Calculated properties

Formula  Symmetry  Theory  Remark  ΔH_mix relative to Cs2AgSbCl6 (Fm-3m) and K2AgSbCl6 (Fm-3m) [meV/atom]
CsKAgSbCl6  F-43m, No. 216  DFT-PBEsol  doubtful: the cell and its end members may not have kept one structure  0.472